First-principles data

At the HSE06 level, anatase titanium dioxide shows a formation energy of -3.21 eV/atom. When TiO2 (I41/amd) is measured, the formation enthalpy is -939.7 kJ/mol (anatase, 298 K).
According to r²SCAN, Sc2Ca2N3 [R-3m] has a formation energy of -1.55 eV/atom.
According to r²SCAN+U, Mn2CrTi2O8 [P1] has a formation energy of -2.65 eV/atom.
At the r²SCAN level, Pd3Ca6SrO12 [P2/c] shows a formation energy of -2.28 eV/atom.
At the r²SCAN level, Fe3Mn15V3Si7 [R3] shows a formation energy of -0.30 eV/atom.
According to HSE06, Ir2SnPbO6 [P63/m] has a formation energy of -1.00 eV/atom.
According to r²SCAN+rVV10, ReWVSe3S3 [P63] has a formation energy of -0.78 eV/atom.
At the r²SCAN level, NaAl4W3Re4O27 [Pc] shows a formation energy of -2.31 eV/atom.
At the r²SCAN level, Ga3S4 [P-3m1] shows a formation energy of -0.64 eV/atom.
At the r²SCAN level, Sn2Cu2Si3P6 [I-42m] shows a formation energy of -0.12 eV/atom.
According to r²SCAN, Be3Ru [P21/c] has a formation energy of -0.38 eV/atom.
At the r²SCAN level, Mo3W3Mg4O16 [P3m1] shows a formation energy of -2.43 eV/atom.